RPBE//rev-vdW-DF2 predicts that CCHC adsorbed on Ir(111) already carrying 5.8 O adatoms per square nanometre (A = 1.03 nm²) (remark: the same calculation in rev-vdW-DF2 missed its lab check on clean surfaces) has a formation energy (against CH4(g) and H2(g)) of 5.60 eV and a change in adsorption energy from the clean surface (positive if weaker) of 0.78 eV.
r²SCAN predicts that zinc blende ZnO with Li on 25% of the cation sites and Ga on 25% of the cation sites (stress-free, one quasi-random Zn24Li12Ga12O48 cell) (remark: not checked against measurements) has an energy relative to the wurtzite phase of 15.5 meV per formula unit.
r2SCAN ΔSCF on r2SCAN+rVV10 geometries gives a surface O atom (bonded to H and Hf, and to Ta of the adsorbate; donating an H bond to O; 0.6 Å above the adsorbate-free surface's top heavy atom) beside reacted Ta(NtBu)(NEt2)3 (turned into C16H40N4Ta (with H from the slab, on O)) on hydroxyl-covered monoclinic HfO2(-111) with OH densities of 2.3 nm⁻² (terminal) and 2.3 nm⁻² (bridging) (surface coverage 0.57 nm⁻²) (remark: its lab check passed, but had no case like this; other products may be lower) a core-level O 1s binding energy (from the vacuum level of the adsorbate-free surface, calibrated to one measured line) of 535.96 eV, a core-level O 1s binding-energy shift (relative to the substrate's own line) of 0.76 eV, an initial-state part of the O 1s shift (relative to the substrate's own line) of 0.02 eV and a final-state (screening) part of the O 1s shift (relative to the substrate's own line) of 0.74 eV.
r²SCAN predicts that a freestanding 0.62-nm-thick (110)-oriented thin film of CoSi (P2_13, no. 198) (12-layer slab, both surfaces Si-terminated, cut 0.58 Å above the underlying Co/Si layer, 3.7 H atoms/nm² ordered on the upper surface only, T = 300 K, transport along [001], atomic-sphere projection) (remark: magnetic here, unlike the bulk, perhaps spuriously; functionals differ widely on its moments) has a share of the ballistic conductance (on the adsorbed H) of 0.2 %, a share of the ballistic conductance (layer 1 from the top, Si) of 3.4 %, a share of the ballistic conductance (layer 2 from the top, Co/Si) of 15.2 %, a share of the ballistic conductance (layer 3 from the top, Co) of 9.7 %, a share of the ballistic conductance (layer 4 from the top, Co) of 11.2 % and a share of the ballistic conductance (layer 5 from the top, Co/Si) of 8.1 %.
PBEsol on HSE06 geometries gives vanadium incorporated on the Si sublattice adjacent to P incorporated on the Si sublattice in 4H-CSi (4H polytype, charge 0, spin 1, on the quasi-cubic site of Si and the quasi-cubic site of Si, about C1 symmetry, nucleus: Si with 4 C at 1.83 to 1.93 Å, 3.08 Å from the atom with the most spin) a net spin on the atom (in its Voronoi cell) of 0.014 electrons.
r2SCAN+rVV10 with HSE06 band edges predicts that the point defect Ba_{Ga} in AlGaSb2 (P-4m2, no. 115) (chemically ordered alloy, growth conditions giving the lowest formation energy, Δμ(Ba) = -2.47 eV, Δμ(Ga) = -0.3 eV with respect to elemental Ba and Ga) (remark: not converged with the cell's size; not checked against measurements) has a formation energy with Fermi level at valence band top (charge 0) of 3.15 eV, a formation energy with Fermi level at valence band top (charge -1) of 3.36 eV and a formation energy with Fermi level in mid gap of 2.81 eV.
LDA on r2SCAN+rVV10 geometries predicts that a freestanding ZrO2 membrane with (011) faces and 8 cation layers, derived from the polar oIII polymorph (Pca2_1) (polar axis along c, 1×2 supercell, 1 O²⁻ transferred from the negative to the positive surface per 76 Å²) (remark: not checked against measurements; the bare film is only metastable) has an energy change from the bare film (per pair of charges put on the faces, negative if favorable) of -1.091 eV.
HSE06-D3(BJ)//r2SCAN+rVV10 predicts that the ligand transfer F* + BCl3 → Cl* + BFCl2, which hands Cl to a top La atom (originally bonded to 9 F) on (0001) LaF3 (cell area 1.33 nm²) (remark: r2SCAN+rVV10 missed its lab check on barriers; a more strongly bound state lies off this path) has an overall barrier (largest rise from any state to a later one, desorption included) of 0.58 eV.
PBEsol ΔSCF on HSE06 geometries gives an O atom (bonded to 1 H at 0.98 Å, 1 Si at 1.67 Å and 1 Hf at 2.39 Å; bonded to the added H; 0.8 Å into the amorphous SiO2 from the interface) at interstitial H (charge +1; 1.7 Å into the amorphous SiO2 from the interface) in a stack of monoclinic HfO2(001) on amorphous SiO2 (remark: atoms' shifts narrowly missed their lab check; one small model of the interface; includes this model's interface dipole) a core-level O 1s binding-energy shift (relative to the mean line inside the monoclinic HfO2 without the defect) of 3.17 eV, an initial-state part of the O 1s shift (relative to the mean line inside the monoclinic HfO2 without the defect) of 1.78 eV and a final-state (screening) part of the O 1s shift (relative to the mean line inside the monoclinic HfO2 without the defect) of 1.39 eV.
HSE06-D3(BJ)//r2SCAN+rVV10 predicts that the etch reaction NiO(s) + 2 HCl(g) + 2 pyridine(g) → NiCl2(py)2(g) + H2O(g) (py = pyridine) of bulk NiO (Fm-3m) (remark: only r2SCAN+rVV10 has a lab check's verdict; a structure isn't fully relaxed; another spin state is close in energy) has an overall reaction energy per atom removed of -1.71 eV.
rev-vdW-DF2 predicts that an adlayer of atomic Al on Al/Cu-terminated η2-CuAl(001) (axes b < c < a) (A = 1.23 nm²) has a work function (0.8 per nm²) of 4.27 eV, a mean Bader charge per adsorbate (0.8 per nm²) of 0.25 e, a work function (2.4 per nm²) of 4.23 eV, a mean Bader charge per adsorbate (2.4 per nm²) of 0.18 e, a work function (4.1 per nm²) of 4.25 eV and a mean Bader charge per adsorbate (4.1 per nm²) of 0.19 e.
ωB97X-D3(BJ) predicts that the TS for ligand exchange between Sn(CH3)4 and SiH3N(CH3)2 in the gas phase giving Sn(N(CH3)2)(CH3)3 + SiH3CH3 (singlet pathway) has a Si-C distance (forming bond) of 2.35 Å and a Si-C Mayer bond order (forming bond) of 0.49.